1. BrSSb (Pnma): a calculation of effective masses (r2SCAN on HSE06+D3's structure, without spin-orbit coupling) m$_{h}$* along the lightest direction 0.62 m_0, m$_{h}$* along the heaviest direction 1.29 m_0, separation ΔE between the top valence band and the next lower band at the hole band edge 0.39 eV, minimum energy separation to the next conduction band for states near the CBM 0.00 eV, closest approach in energy of the top valence band to the next lower band around the VBM 0.23 eV
2. GeI$_{5}$La$_{3}$ (P2$_{1}$/m): a calculation of effective masses (r2SCAN on HSE06+D3's structure, without spin-orbit coupling) m$_{h}$* along the lightest direction 0.19 m_0, separation ΔE between the top valence band and the next lower band at the hole band edge 0.12 eV, minimum energy separation to the next conduction band for states near the CBM 0.27 eV, closest approach in energy of the top valence band to the next lower band around the VBM 0.05 eV, energy separation between the CBM and the opposite-spin conduction band edge 0.00 eV, absolute VBM offset between spin channels 0.00 eV
3. AgCl$_{5}$PdRb$_{2}$ (I4mm): a calculation of effective masses (r2SCAN on HSE06's structure, without spin-orbit coupling) m$_{h}$* along the lightest direction 0.63 m_0, m$_{h}$* along the heaviest direction 2.33 m_0, separation ΔE between the top valence band and the next lower band at the hole band edge 0.89 eV, minimum energy separation to the next conduction band for states near the CBM 3.25 eV, closest approach in energy of the top valence band to the next lower band around the VBM 0.79 eV, largest r²SCAN effective mass of either carrier type along any direction 5.44 m_0
4. GeInO$_{3}$ (P$\bar{3}$1m): r2SCAN meta-GGA m$_{h}$* along the lightest direction 0.32 m_0, m$_{h}$* along the heaviest direction 2.11 m_0, hole density-of-states effective mass 2.09 m_0, separation ΔE between the top valence band and the next lower band at the hole band edge 1.08 eV, closest approach in energy of the top valence band to the next lower band around the VBM 0.88 eV, absolute VBM offset between spin channels 0.00 eV
5. As$_{4}$CuInSi$_{2}$ (I$\bar{4}$): a calculation of effective masses (r2SCAN on HSE06's structure, without spin-orbit coupling) m$_{h}$* along the lightest direction 0.30 m_0, m$_{h}$* along the heaviest direction 0.49 m_0, separation ΔE between the top valence band and the next lower band at the hole band edge 0.16 eV, minimum energy separation to the next conduction band for states near the CBM 0.22 eV, closest approach in energy of the top valence band to the next lower band around the VBM 0.09 eV, energy separation between the CBM and the opposite-spin conduction band edge 0.00 eV
6. BaLa2Sn3O10 (P4/mmm): a calculation of effective masses (r2SCAN on HSE06's structure, without spin-orbit coupling) m$_{h}$* along the lightest direction 3.71 m_0, m$_{h}$* along the heaviest direction 4.72 m_0, separation ΔE between the top valence band and the next lower band at the hole band edge 0.13 eV, minimum energy separation to the next conduction band for states near the CBM 0.91 eV, closest approach in energy of the top valence band to the next lower band around the VBM 0.00 eV
7. TlAsO4 (I-4): a calculation of effective masses (r2SCAN on HSE06's structure, without spin-orbit coupling) m$_{h}$* along the lightest direction 7.27 m_0, m$_{h}$* along the heaviest direction 10.21 m_0, separation ΔE between the top valence band and the next lower band at the hole band edge 0.38 eV, minimum vertical separation between the two lowest conduction bands near the CBM (r2SCAN) 5.00 eV, closest approach in energy of the top valence band to the next lower band around the VBM 0.05 eV
8. GaGeMgN$_{3}$ (P2$_{1}$): a calculation of effective masses (r2SCAN on HSE06's structure, without spin-orbit coupling) m$_{h}$* along the lightest direction 0.40 m_0, m$_{h}$* along the heaviest direction 3.08 m_0, separation ΔE between the top valence band and the next lower band at the hole band edge 0.16 eV, minimum energy separation to the next conduction band for states near the CBM 2.29 eV, closest approach in energy of the top valence band to the next lower band around the VBM 0.07 eV
9. ordered HfSe$_{0.4}$S$_{2.6}$ (P2$_{1}$/m): a calculation of effective masses (r2SCAN on HSE06+D3's structure, without spin-orbit coupling) m$_{h}$* along the lightest direction 0.37 m_0, m$_{h}$* along the heaviest direction 2.06 m_0, separation ΔE between the top valence band and the next lower band at the hole band edge 0.21 eV, closest approach in energy of the top valence band to the next lower band around the VBM 0.00 eV
10. AlSbSeZn (Pmn2$_{1}$): a calculation of effective masses (r2SCAN on HSE06's structure, without spin-orbit coupling) m$_{h}$* along the lightest direction 0.13 m_0, m$_{h}$* along the heaviest direction 1.87 m_0, separation ΔE between the top valence band and the next lower band at the hole band edge 0.48 eV, minimum energy separation to the next conduction band for states near the CBM 0.35 eV, closest approach in energy of the top valence band to the next lower band around the VBM 0.40 eV, larger of mean m$_{e}$* and mean m$_{h}$* at the r²SCAN level 0.31 m_0
11. double perovskite Ba$_{2}$CdO$_{6}$W: a calculation of effective masses (r2SCAN on HSE06's structure, without spin-orbit coupling) m$_{h}$* along the lightest direction 0.84 m_0, m$_{h}$* along the heaviest direction 0.84 m_0, separation ΔE between the top valence band and the next lower band at the hole band edge 0.39 eV, minimum energy separation to the next conduction band for states near the CBM 0.61 eV, closest approach in energy of the top valence band to the next lower band around the VBM 0.00 eV, larger of mean m$_{e}$* and mean m$_{h}$* at the r²SCAN level 1.87 m_0
12. Ba$_{7}$HfO$_{21}$Sn$_{6}$ (R$\bar{3}$m): a calculation of effective masses (r2SCAN on HSE06's structure, without spin-orbit coupling) m$_{h}$* along the lightest direction 2.08 m_0, m$_{h}$* along the heaviest direction 2.34 m_0, separation ΔE between the top valence band and the next lower band at the hole band edge 0.00 eV, minimum energy separation to the next conduction band for states near the CBM 1.13 eV, closest approach in energy of the top valence band to the next lower band around the VBM 0.00 eV, energy separation between the CBM and the opposite-spin conduction band edge 0.00 eV
13. Al$_{2}$HgO$_{4}$ (Fd$\bar{3}$m): a calculation of effective masses (r2SCAN on HSE06's structure, without spin-orbit coupling) m$_{h}$* along the lightest direction 1.16 m_0, m$_{h}$* along the heaviest direction 1.16 m_0, separation ΔE between the top valence band and the next lower band at the hole band edge 0.00 eV, minimum energy separation to the next conduction band for states near the CBM 2.96 eV, closest approach in energy of the top valence band to the next lower band around the VBM 0.00 eV, energy separation between the CBM and the opposite-spin conduction band edge 0.00 eV
14. Cl$_{5}$CuPdRb$_{2}$ (P4/mmm): a calculation of effective masses (r2SCAN on HSE06's structure, without spin-orbit coupling) m$_{h}$* along the lightest direction 0.86 m_0, m$_{h}$* along the heaviest direction 1.77 m_0, separation ΔE between the top valence band and the next lower band at the hole band edge 0.38 eV, minimum energy separation to the next conduction band for states near the CBM 3.26 eV, closest approach in energy of the top valence band to the next lower band around the VBM 0.28 eV, largest r²SCAN effective mass of either carrier type along any direction 1.77 m_0
15. InGaAl2N4 (Pm): a calculation of effective masses (r2SCAN on HSE06's structure, without spin-orbit coupling) m$_{h}$* along the lightest direction 0.46 m_0, m$_{h}$* along the heaviest direction 3.87 m_0, separation ΔE between the top valence band and the next lower band at the hole band edge 0.30 eV, minimum energy separation to the next conduction band for states near the CBM 2.24 eV, closest approach in energy of the top valence band to the next lower band around the VBM 0.21 eV
16. BiCl3 (Immm): r2SCAN+D4 m$_{h}$* along the lightest direction 0.20 m_0, m$_{h}$* along the heaviest direction 10.61 m_0, separation ΔE between the top valence band and the next lower band at the hole band edge 0.94 eV, mean valence-band hole mass parallel to the layers 0.38 m_0